Simulation summary

amorphous oxide of In and Ga in the atomic ratio 1:2, O atom (bonded to 2 In and 1 Ga; 3.76 Å from the defect) (the lower in shift of 2 such) at interstitial H (charge +1; as a hydroxyl; nearest metals Ga at 2.2 Å, Ga at 2.4 Å, Ga at 2.5 Å, In at 2.9 Å and Ga at 3.3 Å) / r²SCAN (remark: not checked against measurements; a learned potential made the glass; without the cell's charged background, about 0.2 eV higher per unit of positive charge; with the core hole its sign may differ) / O 1s XPS binding energy shift (initial-state approximation) referenced to the mean of all O sites in the defect-free film: -0.17 eV / initial-state ΔBE(O 1s) vs. the same atom without the defect: 0.03 eV
a-Ga₂O₃, 12 non-hydroxyl O atoms (those within 4 Å of the defect) at interstitial H (charge +1; as a hydroxyl; nearest metals Ga at 2.3 Å, Ga at 2.3 Å, Ga at 2.5 Å, Ga at 2.5 Å and Ga at 3.1 Å) / r²SCAN (remark: not checked against measurements; a learned potential made the glass; without the cell's charged background, about 0.2 eV higher per unit of positive charge) / initial-state ⟨EB(defect) − EB(no defect)⟩ for the O 1s level of the same atoms: 0.08 eV
surface decomposition of AlCl₂* to AlCl* + Cl* on the Al termination of Ni₂Al₃(10-11) / RPBE//rev-vdW-DF2 (remark: this method puts whole depositions too far uphill) / reaction energy E_rxn, non-interacting separate adsorbates: -0.63 eV
ferroelectric orthorhombic HfO₂, La–H defect pair (La_{Hf}–Hᵢ), ground-state configuration in each charge state / DD-r²SCAN (remark: not checked against measurements) / minimum principal component of the elastic dipole tensor for q = 0 (positive = expansive): 19.1 eV / second-largest principal component of the elastic dipole tensor for charge state 0 (positive if the defect expands the lattice): 22.3 eV / maximum eigenvalue of the elastic dipole tensor Pij for q = 0 (positive = expansive): 24.4 eV
the reaction CH3OH* → CH2OH* + H* on Mo(110) precovered with 7.1 CO per nm², 1.12 nm² cell / harmonic transition-state theory on RPBE//rev-vdW-DF2 / log10 of the forward rate constant in s⁻¹ at 200 °C: 2.8 / log10 of the forward rate constant in s⁻¹ at 300 °C: 4.4 / log10 of the forward rate constant in s⁻¹ at 400 °C: 5.6 / log₁₀(k_−1/s⁻¹), reverse step, per site with θ = 1 for each reacting adsorbate, T = 300 °C: 6.8
α-Al2O3 (R-3c), Cl on O's site next to Ge on Al's site, in its lowest form at each charge / HSE06 (remark: not checked against measurements) / shift of the defect formation energy on -1.5% hydrostatic volume change, q = -2, Fermi level pinned at the valence band maximum: 746 meV / shift of the defect formation energy on +1.5% hydrostatic volume change, q = -2, Fermi level pinned at the valence band maximum: -744 meV / change in defect formation energy at -2% biaxial strain in the (001) plane for charge state -2, with the Fermi level at the VBM: 1524 meV / change in defect formation energy at +2% biaxial strain in the (001) plane for charge state -2, with the Fermi level at the VBM: -1976 meV / change in defect formation energy at -1% strain under uniaxial stress along [100] for charge state -2, most favorable orientation, Fermi level at the VBM: 208 meV / change in defect formation energy at +1% strain under uniaxial stress along [100] for charge state -2, most favorable orientation, Fermi level at the VBM: -389 meV
tetragonal SrTiO₃(001) (clean, SrO-terminated), etch step SF4(g) → F (on 2 Sr) + F (on 3 Sr and 1 Ti) + SF2 (on 2 O and 2 Sr), with the surface's Ti-O, Sr-O and Sr-O parted (SF4 breaking its S-F bond), periodic surface cell, 1.21 nm² in area / HSE06-D3(BJ)//r²SCAN+rVV10 (remark: not checked against measurements) / reaction energy from the separated reactants to the product: -4.77 eV
Ti (P63/mmc), free-standing 1.78 nm thick (10-10) film, 14 atomic layers, both faces Ti-terminated and cut 0.85 Å above the next layer, 300 K, current along [1-210] / RPBE on rescaled r²SCAN geometries (remark: not checked against measurements; functionals differ widely on its moments) / ballistic conductance per width G/W at -0.2 eV relative to the Fermi level: 13.9 G₀/nm / ballistic conductance per width G/W at -0.1 eV relative to the Fermi level: 14.4 G₀/nm / ballistic conductance per width G/W at +0.1 eV relative to the Fermi level: 16.0 G₀/nm / ballistic conductance per width G/W at +0.2 eV relative to the Fermi level: 20.2 G₀/nm
Ge(110), with one H on each top Ge atom, after adsorbing 4.4 O per nm², 1.36 nm² cell / r²SCAN+rVV10 / mean Bader charge before modification of surface Ge bonded to 1 O of the added atoms: 0.31 e / avg. Bader partial charge, surface Ge carrying 1 added O, after modification: 0.65 e / mean Ge–Ge back-bond length before modification, for back bonds that stay intact, surface Ge bonded to 1 of the added O: 2.433 Å / dbb(Ge–Ge), mean over intact back bonds, after modification, surface Ge bonded to 1 added O: 2.437 Å
mono-Br-terminated Si(100)-(2×1) (one Br bonded to each dimer atom), etch step (*Si)2SiBr2 + Br2(g) → (*Si)SiBr3 + *SiBr (Br2 breaking the Si-Si back bond; once the site has reacted with 1 Br2), periodic surface cell, 1.18 nm² in area / r²SCAN+rVV10 (remark: this method missed its lab check on barriers; a higher saddle may lie on the way; a ligand bridges two atoms, which the equation doesn't show; a lower path may exist; includes the strain of a crowded layer; one ligand starts as a bridge to another atom; other bonds change too; the saddle covers only a later part of the step; the saddle covers only part of the step) / reverse activation energy: 2.39 eV
HfO₄Zr (Pc), Fe dopant on a Hf site, polar orthorhombic phase, Hf and Zr in alternate (001) planes, charge +1, spin 5/2, about C1 symmetry, nucleus: Zr with 7 O at 2.03 to 2.25 Å, 3.31 Å from the atom with the most spin / HSE06 (remark: hardly checked against measurements for such a metal; a lower, rearranged state exists; the isotropic part lacks core polarization) / anisotropic component (A∥ − A_iso)/2 of the ⁹¹Zr hyperfine tensor: -0.34 MHz
H-covered 3C-SiC(001)-2×1, reaction SiH3(g) + H* → SiH4(g) (abstraction by a radical) at a surface Si atom, 1.52 nm² cell / r²SCAN+rVV10 (remark: this method missed its lab check on barriers; a barrierless path may exist) / transition-state energy relative to the adsorbed state: 0.19 eV / transition state energy with respect to the isolated reactants: -0.05 eV / activation energy of the reverse reaction starting from the adsorbed products: 0.33 eV / energetic span of the reaction path, desorption included (largest rise from any state to a later one): 0.19 eV